{"compound": "film of CdSnP2(110) (I-42d) on BaZrO3(110) (Pm-3m)", "method": "r2SCAN+rVV10", "work per unit area to separate the interface into two free surfaces [J/m^2]": 1.21, "shortest nearest-neighbor distance across the interface [angstrom]": 2.07, "interfacial dipole energy [eV]": 1.17}
{"compound": "film of WC(10-11) (P-6m2) on Ti2AlC(0001) (P6_3/mmc)", "method": "r2SCAN+rVV10", "work per unit area to separate the interface into two free surfaces [J/m^2]": 4.94, "shortest nearest-neighbor distance across the interface [angstrom]": 2.34, "contact potential difference (CPD) [eV]": -0.622}
{"compound": "film of WS2(0001) (P6_3/mmc) on Cu3TaS4(110) (P-43m)", "method": "r2SCAN+rVV10", "work per unit area to separate the interface into two free surfaces [J/m^2]": 0.392, "shortest nearest-neighbor distance across the interface [angstrom]": 2.21, "interfacial dipole energy [eV]": -0.479}
{"compound": "I4/mmm SrO2(001) on P21/c La2SiO5(010)", "method": "r2SCAN+rVV10", "work per unit area to separate the interface into two free surfaces [J/m^2]": 0.622, "shortest nearest-neighbor distance across the interface [angstrom]": 2.38, "interfacial dipole energy [eV]": -0.369}
{"compound": "film of V8N(100) (P4_2/mnm) on Cu(100) (Fm-3m), lattice match 4", "method": "r2SCAN+rVV10", "work per unit area to separate the interface into two free surfaces [J/m^2]": 4.49, "shortest nearest-neighbor distance across the interface [angstrom]": 2.41, "contact potential difference (CPD) [eV]": 0.291}
{"compound": "film of GdSb(100) (Fm-3m) on W(100) (Im-3m)", "method": "r2SCAN+rVV10", "work per unit area to separate the interface into two free surfaces [J/m^2]": 3.75, "shortest nearest-neighbor distance across the interface [angstrom]": 2.89, "contact potential difference (CPD) [eV]": -0.386}
{"compound": "film of PbTe(100) (Fm-3m) on ZrSiO4(110) (I4_1/amd)", "method": "r2SCAN+rVV10", "work per unit area to separate the interface into two free surfaces [J/m^2]": 0.343, "shortest nearest-neighbor distance across the interface [angstrom]": 2.87, "interfacial dipole energy [eV]": 0.0725}
{"compound": "Pna21 MgGeN2(100) on Pbcm CaNb2O4(011)", "method": "r2SCAN+rVV10", "work per unit area to separate the interface into two free surfaces [J/m^2]": 2.37, "shortest nearest-neighbor distance across the interface [angstrom]": 2.02}
{"compound": "film of AlSb(100) (F-43m) on CdS(10-10) (P6_3mc)", "method": "r2SCAN+rVV10", "work per unit area to separate the interface into two free surfaces [J/m^2]": 0.740, "shortest nearest-neighbor distance across the interface [angstrom]": 2.26, "interfacial dipole energy [eV]": 0.0914}
{"compound": "film of NbAs2(10-1) (C2/m) on PtSn2(110) (Fm-3m)", "method": "r2SCAN+rVV10", "work per unit area to separate the interface into two free surfaces [J/m^2]": 0.991, "shortest nearest-neighbor distance across the interface [angstrom]": 2.47, "contact potential difference (CPD) [eV]": 0.681}
{"compound": "film of Zn3P2(100) (P4_2/nmc) on K2SiF6(110) (Fm-3m)", "method": "r2SCAN+rVV10", "work per unit area to separate the interface into two free surfaces [J/m^2]": 0.341, "shortest nearest-neighbor distance across the interface [angstrom]": 2.24, "interfacial dipole energy [eV]": 1.17}
{"compound": "film of Au(100) (Fm-3m) on TiAlN2(110) (P4/mmm) [rock salt (100)], lattice match 3", "method": "r2SCAN+rVV10", "work per unit area to separate the interface into two free surfaces [J/m^2]": 1.88, "shortest nearest-neighbor distance across the interface [angstrom]": 2.53, "contact potential difference (CPD) [eV]": 2.82}
{"compound": "film of V3Sb(100) (Pm-3n) on YSb(100) (Fm-3m)", "method": "r2SCAN+rVV10", "work per unit area to separate the interface into two free surfaces [J/m^2]": 1.62, "shortest nearest-neighbor distance across the interface [angstrom]": 2.54, "contact potential difference (CPD) [eV]": -0.620}
{"compound": "R-3m KLaTe2(11-20) on R-3m Bi2Te3(0001)", "method": "r2SCAN+rVV10", "work per unit area to separate the interface into two free surfaces [J/m^2]": 0.330, "shortest nearest-neighbor distance across the interface [angstrom]": 3.34, "interfacial dipole energy [eV]": -0.340}
{"compound": "film of NbIr3(100) (Pm-3m) on TiB2(0001) (P6/mmm), lattice match 4", "method": "r2SCAN+rVV10", "work per unit area to separate the interface into two free surfaces [J/m^2]": 6.80, "shortest nearest-neighbor distance across the interface [angstrom]": 2.53, "contact potential difference (CPD) [eV]": 0.140}
{"compound": "Pm-3m TlCl(110) on P-4m2 HgCdTe2(100) [zincblende (110)]", "method": "r2SCAN+rVV10", "work per unit area to separate the interface into two free surfaces [J/m^2]": 0.302, "shortest nearest-neighbor distance across the interface [angstrom]": 2.61, "interfacial dipole energy [eV]": -0.415}
{"compound": "film of CaNb2O4(100) (Pbcm) on SrS2(001) (I4/mcm), lattice match 2", "method": "r2SCAN+rVV10", "work per unit area to separate the interface into two free surfaces [J/m^2]": 1.52, "shortest nearest-neighbor distance across the interface [angstrom]": 2.62, "interfacial dipole energy [eV]": -1.17}
{"compound": "film of CaSe(100) (Fm-3m) on Ca2AsI(10-14) (R-3m)", "method": "r2SCAN+rVV10", "work per unit area to separate the interface into two free surfaces [J/m^2]": 0.351, "shortest nearest-neighbor distance across the interface [angstrom]": 3.07, "interfacial dipole energy [eV]": -0.0539}
{"compound": "film of Pd(110) (Fm-3m) on SrNiF6(11-20) (R-3m)", "method": "r2SCAN+rVV10", "remark": "this method failed a lab check: work of separation", "work per unit area to separate the interface into two free surfaces [J/m^2]": 1.39}
{"compound": "film of Pt2Si(100) (I4/mmm) on TaON(111) (P2_1/c)", "method": "r2SCAN+rVV10", "remark": "this method failed a lab check: work of separation", "work per unit area to separate the interface into two free surfaces [J/m^2]": 1.71}
{"compound": "Fm-3m K2O(111) on F-43m GaAs(110)", "method": "r2SCAN+rVV10", "work per unit area to separate the interface into two free surfaces [J/m^2]": 0.283, "shortest nearest-neighbor distance across the interface [angstrom]": 3.31, "interfacial dipole energy [eV]": -1.81}
{"compound": "Fd-3m MgAl2O4(110) on Pm-3m BaSnO3(110), fit 2", "method": "r2SCAN+rVV10", "work per unit area to separate the interface into two free surfaces [J/m^2]": 2.96, "shortest nearest-neighbor distance across the interface [angstrom]": 1.85, "interfacial dipole energy [eV]": 0.544}
{"compound": "Pbam Bi2Al4O9(010) on P21/c La2Si2O7(011)", "method": "r2SCAN+rVV10", "work per unit area to separate the interface into two free surfaces [J/m^2]": 1.10, "shortest nearest-neighbor distance across the interface [angstrom]": 2.39, "interfacial dipole energy [eV]": 1.32}
{"compound": "film of Co(100) (Fm-3m) on BaTiO3(100) (P4mm)", "method": "r2SCAN+rVV10", "remark": "this method failed a lab check: work of separation", "work per unit area to separate the interface into two free surfaces [J/m^2]": 1.99}
{"compound": "film of SiC(110) (F-43m) on TiPtGe(110) (F-43m)", "method": "r2SCAN+rVV10", "work per unit area to separate the interface into two free surfaces [J/m^2]": 3.32, "shortest nearest-neighbor distance across the interface [angstrom]": 2.07, "interfacial dipole energy [eV]": 0.821}
{"compound": "film of Ti3AlC(100) (Pm-3m) on TbHg(100) (Pm-3m)", "method": "r2SCAN+rVV10", "work per unit area to separate the interface into two free surfaces [J/m^2]": 2.75, "shortest nearest-neighbor distance across the interface [angstrom]": 2.45, "contact potential difference (CPD) [eV]": 0.964}
{"compound": "film of NiAl(111) (Pm-3m) on K2PtCl4(100) (P4/mmm)", "method": "r2SCAN+rVV10", "remark": "this method failed a lab check: work of separation", "work per unit area to separate the interface into two free surfaces [J/m^2]": 0.637}
{"compound": "Fm-3m Al(110) on Pmn21 Cu3AsS4(010)", "method": "r2SCAN+rVV10", "remark": "this method failed a lab check: work of separation", "work per unit area to separate the interface into two free surfaces [J/m^2]": 1.62}
{"compound": "film of Zr3Al3C5(0001) (P6_3/mmc) on Au(110) (Fm-3m), lattice match 3", "method": "r2SCAN+rVV10", "work per unit area to separate the interface into two free surfaces [J/m^2]": 2.85, "shortest nearest-neighbor distance across the interface [angstrom]": 2.50, "contact potential difference (CPD) [eV]": -2.19}
{"compound": "I4/mcm W2B(001) on I4/mcm Mo2B(001)", "method": "r2SCAN+rVV10", "work per unit area to separate the interface into two free surfaces [J/m^2]": 7.11, "shortest nearest-neighbor distance across the interface [angstrom]": 2.16, "contact potential difference (CPD) [eV]": 0.000791}
{"compound": "film of MoSe2(0001) (P6_3/mmc) on YN(100) (Fm-3m)", "method": "r2SCAN+rVV10", "work per unit area to separate the interface into two free surfaces [J/m^2]": 0.552, "shortest nearest-neighbor distance across the interface [angstrom]": 3.19, "interfacial dipole energy [eV]": 0.846}
{"compound": "R32 Ni3S2(10-11) on Fm-3m Cu(111), fit 4", "method": "r2SCAN+rVV10", "work per unit area to separate the interface into two free surfaces [J/m^2]": 1.95, "shortest nearest-neighbor distance across the interface [angstrom]": 2.25, "contact potential difference (CPD) [eV]": -0.256}